First-principles data

At the hybrid DFT (HSE06) level, a slab cut parallel to the (110) plane of GaSc$_3$O (thickness t ≈ 13 Å (ordered-cell indices)) shows a vacuum work function of 3.09 eV.

According to hybrid DFT (HSE06), the (100) surface of SiGe [C2] (12.3 Å film, hydrogen-capped) has a VBM depth below vacuum of 5.11 eV.

At the DFT (r2SCAN) level, a Hf$_{Pd}^{×}$ center (site 3 of 4) in Pd$_9$Hf$_2$La [P4/mmm, no. 123] (periodic cell with 24 atoms) shows a near-Fermi-level density of states (DOS, window half-width ≈ 0.4 eV) of 0.407 states/eV per atom.

According to hybrid DFT (HSE06), the HfY$_2$P$_3$ (110) surface [I4/mmm, no. 139] (t$_{film}$ = 13.6 Å) has a vacuum work function of 3.32 eV.

At the HSE12 level, a V$_{Ca}^{×}$ center in Ag$_2$Ca [Imma, no. 74] (periodic cell with 24 atoms) shows a near-Fermi-level density of states (DOS, window half-width ≈ 0.4 eV) of 0.301 states/eV per atom.

At the MS1 level, an Au$_{Ag}$ center in Ga$_2$InAg [P4/mmm, no. 123] (substituted fraction x = 1/8) shows a near-Fermi-level density of states (DOS, window half-width ≈ 0.4 eV) of 0.347 states/eV per atom.

According to HSE12s, the (010) surface of Nb3WMo6 [P21/m] (8.9 Å film) has a near-Fermi-level density of states (DOS, window half-width ≈ 0.2 eV) of 0.607 states/eV per atom.

At the DFT (r2SCAN) level, the W$_2$VGeSi$_5$ (010) surface [Fmm2, no. 42] (t$_{film}$ = 20.4 Å) shows a near-Fermi-level density of states (DOS, window half-width ≈ 0.2 eV) of 0.411 states/eV per atom.

According to r2SCAN+rVV10, a Sb$_{Ge}$ center in orthorhombic manganese germanium nitride (substituted fraction x = 1/8) has a total magnetic moment per cell of 0.969 Bohr magnetons and a maximum spin magnetic moment on a single atom of 4.080 Bohr magnetons.

At the DFT (PBEsol) level, a V$_{Ru}^{×}$ center in PdRuLa$_2$ [Fm$\bar{3}$m, no. 225] (32 atoms per supercell, pure elements as reference) shows a ΔE$_f$ of -0.17 eV.

According to hybrid DFT (HSE06), an O$_{N}$ center (site 2 of 4) in HfAl$_6$MgN$_8$ [C2/m, no. 12] (substituted fraction x = 1/16) (remark: doubtful: it includes the strain energy of another functional's geometry) has a substitution energy E$_{sub}$ of -1.81 eV.

At the DFT (r2SCAN) level, the AcNaTe$_2$ (11$\bar{2}$0) surface [R$\bar{3}$m, no. 166] (t$_{film}$ = 7.1 Å) shows a VBM depth below vacuum of 4.20 eV.